Relaxed structures from a DFT study of Sn at the Σ11 (113)[1-10] symmetric tilt grain boundary in fcc Rh

They can include metastable forms and reference structures, such as a clean host or a free molecule. Learned potentials proposed many of the starting structures, and made any amorphous part.

A bicrystal and its third vector (Rh167Sn), relaxed in r2SCAN:
168
Lattice="9.4061 4.4566 0 0 8.9132 0 0 0 27.781" pbc="T T T"
Rh 1.342 3.243 0
Rh 4.029 3.243 0
Rh 6.717 3.242 0
Rh 2.685 7.7 0
Rh 5.372 7.699 0
Rh 8.06 7.699 0
Rh 9.405 12.156 0
Rh 1.342 5.674 1.267
Rh 4.03 5.674 1.267
Rh 6.717 5.674 1.268
Rh 9.404 5.673 1.268
Rh 2.686 10.131 1.268
Rh 5.373 10.13 1.268
Rh 8.06 10.131 1.268
Rh 2.686 3.657 2.325
Rh 5.373 3.656 2.323
Rh 1.341 8.112 2.325
Rh 4.031 8.112 2.325
Rh 6.717 8.114 2.326
Rh 9.405 8.112 2.323
Rh 8.06 12.57 2.326
Rh 1.342 1.634 3.507
Rh 2.686 6.09 3.508
Rh 5.374 6.089 3.507
Rh 8.061 6.091 3.509
Rh 4.029 10.547 3.507
Rh 6.717 10.548 3.509
Rh 9.404 10.546 3.507
Rh 1.342 4.056 4.645
Rh 4.03 4.056 4.645
Rh 6.717 4.058 4.645
Rh 2.686 8.513 4.643
Rh 5.373 8.513 4.644
Rh 8.061 8.514 4.645
Rh 9.405 12.97 4.644
Rh -0.001 2.033 5.79
Rh 2.686 2.032 5.792
Rh 1.343 6.488 5.789
Rh 4.029 6.488 5.789
Rh 6.717 6.49 5.79
Rh 5.372 10.947 5.79
Rh 8.061 10.947 5.79
Rh 2.686 4.463 6.937
Rh 5.374 4.463 6.935
Rh 8.064 4.465 6.939
Rh 1.342 8.92 6.934
Rh 4.029 8.92 6.934
Rh 6.714 8.921 6.938
Rh 9.404 8.92 6.935
Rh 1.34 2.438 8.084
Rh 4.032 2.439 8.084
Rh 2.686 6.894 8.083
Rh 5.374 6.895 8.077
Rh 8.059 6.898 8.083
Rh 6.719 11.354 8.083
Rh 9.404 11.352 8.077
Rh 1.338 4.871 9.225
Rh 4.034 4.871 9.225
Rh 6.717 4.869 9.227
Rh 9.394 4.87 9.215
Rh 2.686 9.329 9.224
Rh 5.384 9.327 9.215
Rh 8.061 9.326 9.227
Rh 2.686 2.831 10.371
Rh 5.376 2.843 10.371
Rh 1.343 7.293 10.365
Rh 4.029 7.293 10.365
Rh 6.713 7.292 10.374
Rh 9.402 7.299 10.371
Rh 8.064 11.749 10.374
Rh 1.32 0.808 11.52
Rh 2.686 5.248 11.529
Rh 5.383 5.286 11.541
Rh 8.061 5.275 11.55
Rh 4.051 9.722 11.52
Rh 6.717 9.732 11.55
Rh 9.395 9.743 11.541
Rh 1.339 3.281 12.61
Rh 4.034 3.281 12.61
Rh 6.719 3.256 12.617
Rh 0.004 7.714 12.619
Rh 2.686 7.66 12.604
Rh 5.369 7.714 12.619
Rh 8.06 7.712 12.617
Rh 1.334 5.679 13.889
Rh 4.038 5.679 13.889
Rh 6.701 5.682 13.889
Rh 9.349 5.694 13.889
Sn 2.686 10.071 13.89
Rh 8.078 10.139 13.889
Rh 5.43 10.151 13.889
Rh 1.338 3.281 15.171
Rh 4.033 3.28 15.171
Rh 6.718 3.255 15.164
Rh 0.003 7.714 15.162
Rh 2.686 7.659 15.177
Rh 5.368 7.714 15.162
Rh 8.059 7.712 15.164
Rh 5.383 5.287 16.238
Rh 8.06 5.276 16.23
Rh 6.717 9.732 16.23
Rh 9.395 9.744 16.238
Rh 1.32 0.809 16.26
Rh 2.686 5.249 16.251
Rh 4.052 9.722 16.26
Rh 2.686 2.831 17.408
Rh 5.376 2.843 17.409
Rh 1.343 7.293 17.415
Rh 4.029 7.293 17.415
Rh 6.713 7.292 17.406
Rh 9.402 7.299 17.409
Rh 8.065 11.749 17.406
Rh 1.338 4.869 18.555
Rh 4.033 4.869 18.555
Rh 6.717 4.868 18.553
Rh 9.394 4.869 18.566
Rh 2.686 9.327 18.556
Rh 5.384 9.326 18.565
Rh 8.06 9.325 18.553
Rh 1.34 2.439 19.696
Rh 4.031 2.439 19.696
Rh 2.686 6.894 19.697
Rh 5.373 6.896 19.704
Rh 8.059 6.898 19.697
Rh 6.719 11.355 19.698
Rh 9.404 11.352 19.704
Rh 2.686 4.463 20.844
Rh 5.374 4.463 20.845
Rh 8.063 4.464 20.842
Rh 1.342 8.92 20.846
Rh 4.029 8.92 20.846
Rh 6.714 8.921 20.842
Rh 9.404 8.92 20.845
Rh 2.686 2.031 21.989
Rh 1.343 6.488 21.992
Rh 4.029 6.488 21.991
Rh 6.717 6.489 21.991
Rh 9.405 6.49 21.991
Rh 5.372 10.946 21.991
Rh 8.061 10.945 21.991
Rh 1.342 4.058 23.135
Rh 4.03 4.058 23.135
Rh 6.717 4.058 23.135
Rh 2.686 8.514 23.137
Rh 5.373 8.514 23.137
Rh 8.06 8.515 23.135
Rh 9.404 12.971 23.137
Rh 1.342 1.634 24.274
Rh 2.685 6.09 24.274
Rh 5.374 6.089 24.275
Rh 8.06 6.091 24.273
Rh 4.029 10.547 24.275
Rh 6.716 10.548 24.273
Rh 9.403 10.546 24.274
Rh 2.686 3.655 25.457
Rh 5.372 3.655 25.458
Rh 1.34 8.111 25.456
Rh 4.03 8.111 25.456
Rh 6.717 8.112 25.455
Rh 9.405 8.111 25.458
Rh 8.06 12.569 25.455
Rh 1.342 5.674 26.514
Rh 4.03 5.674 26.514
Rh 6.717 5.674 26.513
Rh 9.404 5.673 26.514
Rh 2.686 10.131 26.514
Rh 5.373 10.13 26.514
Rh 8.06 10.131 26.513

A bicrystal and its third vector (Rh71Sn), relaxed in r2SCAN:
72
Lattice="4.0312 4.4566 0.0001 -4.0312 4.4566 0 0.0002 0.0005 27.8425" pbc="T T T"
Rh -1.344 3.243 0.001
Rh 1.344 3.238 0.001
Rh 0 7.695 0.001
Rh 0 1.214 1.267
Rh -1.344 5.671 1.268
Rh 1.344 5.67 1.267
Rh -2.687 3.651 2.325
Rh 0 3.651 2.325
Rh 2.687 3.652 2.328
Rh -1.343 1.63 3.508
Rh 1.343 1.629 3.509
Rh 0.001 6.086 3.509
Rh -1.344 4.053 4.644
Rh 1.345 4.054 4.647
Rh -0.001 8.51 4.647
Rh 0.001 2.029 5.792
Rh -1.343 6.485 5.791
Rh 1.343 6.485 5.792
Rh -2.687 4.46 6.935
Rh 0 4.46 6.935
Rh 2.688 4.461 6.945
Rh -1.344 2.438 8.086
Rh 1.345 2.435 8.084
Rh -0.001 6.891 8.084
Rh -0.007 0.407 9.217
Rh -1.344 4.865 9.226
Rh 1.351 4.864 9.217
Rh -0.006 2.84 10.377
Rh -1.344 7.276 10.389
Rh 1.349 7.297 10.378
Rh 2.687 5.248 11.537
Rh -2.7 5.278 11.52
Rh 0.012 5.277 11.52
Rh -1.344 3.195 12.626
Rh 1.342 3.282 12.634
Rh 0.001 7.738 12.634
Rh -0.024 1.233 13.922
Sn -1.344 5.602 13.922
Rh 1.368 5.69 13.923
Rh -1.344 3.195 15.219
Rh 1.342 3.282 15.21
Rh 0.002 7.739 15.21
Rh 2.688 5.248 16.307
Rh -2.699 5.278 16.325
Rh 0.012 5.278 16.325
Rh -0.005 2.841 17.467
Rh -1.343 7.277 17.455
Rh 1.35 7.297 17.467
Rh -0.007 0.408 18.627
Rh -1.343 4.866 18.619
Rh 1.352 4.864 18.627
Rh -1.343 2.438 19.758
Rh 1.346 2.435 19.761
Rh -0.001 6.891 19.761
Rh -2.686 4.46 20.909
Rh 0 4.46 20.909
Rh 2.688 4.461 20.9
Rh 0.001 2.029 22.052
Rh -1.343 6.485 22.054
Rh 1.344 6.486 22.052
Rh -1.343 4.054 23.2
Rh 1.346 4.054 23.198
Rh 0 8.511 23.198
Rh -1.343 1.631 24.336
Rh 1.344 1.63 24.336
Rh 0.001 6.086 24.336
Rh -2.687 3.652 25.519
Rh 0 3.652 25.519
Rh 2.688 3.653 25.517
Rh 0 1.214 26.578
Rh -1.343 5.672 26.577
Rh 1.344 5.67 26.578

A bicrystal and its third vector (Rh23Sn), relaxed in r2SCAN:
24
Lattice="2.6874 0 0.0001 1.3437 4.4566 0.0002 0.0006 0.001 28.009" pbc="T T T"
Rh 1.342 3.24 0
Rh 2.685 1.216 1.267
Rh 2.686 3.655 2.321
Rh 1.342 1.632 3.509
Rh 1.342 4.056 4.645
Rh 2.685 2.032 5.786
Rh 1.342 0.007 6.94
Rh 1.342 2.436 8.079
Rh 2.685 0.402 9.21
Rh 2.685 2.841 10.385
Rh 1.342 0.826 11.516
Rh 1.341 3.245 12.641
Sn 2.686 1.204 14.005
Rh 1.342 3.246 15.369
Rh 1.343 0.827 16.494
Rh 2.686 2.842 17.625
Rh 2.686 0.404 18.8
Rh 1.343 2.438 19.931
Rh 1.343 0.009 21.07
Rh 2.686 2.034 22.224
Rh 1.343 4.058 23.365
Rh 1.343 1.633 24.501
Rh 2.687 3.657 25.689
Rh 2.687 1.217 26.743
